Simulation summary

formula; space group; system; functional; remark; N↑ − N↓ summed over all N atoms [electrons]; N↑ − N↓ summed over all S atoms [electrons]; N↑ − N↓ summed over all Si atoms [electrons]
diamond cubic silicon; Fd-3m, No. 227; N-S pair (N_i–S_Si), 0 charge state, S = 1/2, symmetry close to Cs; r2SCAN on HSE06 geometries; the cell is far too small for this state; 0.00; 0.04; 0.96